Computed values

compound & symmetry & case & method & result \\
\hline
W2Mo2S2Te5Se & Cm & - & r2SCAN+D3(BJ) & volume per atom 23.5 Å³ per atom \\
ordered PbZr$_{0.5}$Ti$_{0.5}$N$_2$ & P4mm, no. 99 & lattice parameters set to Ba$_2$ZrTiN$_4$ values & HSE & computed VBM–CBM gap 1.04 eV \\
Ag$_2$Nb$_2$SeS$_5$ & Cm & - & r²SCAN & a 14.09 Å; b-axis length 3.418 Å; c 7.881 Å; mass density 5.608 g/cm³; mean NN distance 2.509 Å; ∠(a, c) of the conventional cell 90.32 deg \\
Hf$_3$Ga$_5$ & Pmmm, no. 47 & - & r²SCAN & mass density 10.50 g/cm³; mean NN distance 2.795 Å; a 3.935 Å; b-axis length 4.130 Å; c 8.600 Å; ⟨d$_{NN}$⟩ (Hf site, 12-fold coordination) 2.930 Å \\
Ni$_2$CuIn & P4/mmm, no. 123 & - & r²SCAN & average DOS within approximately ±0.2 eV of the Fermi level 0.334 states/eV per atom \\
Hf$_4$Ru$_3$Co & Pmmm, no. 47 & (001) biaxial strain, ε = +1% & PBEsol+SOC & average DOS within approximately ±0.2 eV of the Fermi level 0.549 states/eV per atom; largest atomic spin magnetic moment 0.487 μB; largest absolute orbital contribution to an atom's magnetic moment 0.036 μB \\
Cu$_2$SiSe$_3$ & P2$_1$/c, no. 14 & (001) biaxial strain, ε = +0.75% & HSE & computed E$_g$^dir 2.063 eV \\
GaAl$_4$B$_3$N$_8$ & P3m1, no. 156 & - & r2SCAN+D3(BJ) & direction-averaged hole mass m$_h$ (harmonic mean) 0.533 m_e \\